First-principles data

Within r²SCAN+rVV10, an F atom (in F4W; bonded to W, and to Ti of the surface; one of 4 alike) of the adsorbed product of the step WF5* → WF4* + F* (earlier: WF6 dissociates at its bond to F) on clean TiN(100) (coverage 0.86 per nm²) (remark: the product may have lower forms) is found to have a bond length F-W of 2.06 Å, a bond length F-Ti (to the surface) of 2.06 Å and a height above the adsorbate-free surface's top heavy atom of 2.0 Å.
An F atom (in F5W; bonded to W; one of 5 alike) of the adsorbed product of the step O-H* + WF6 → O-WF5* + HF on AlN(10-10) fully covered with Al-OH and N-H groups (one OH per top Al, one H per top N) (coverage 1.08 per nm²) was studied in r²SCAN+rVV10 (remark: the surface is metastable, as it has a lower form; the product may have lower forms), where its bond length F-W equals 1.86 Å and its height above the adsorbate-free surface's top heavy atom equals 1.2 Å.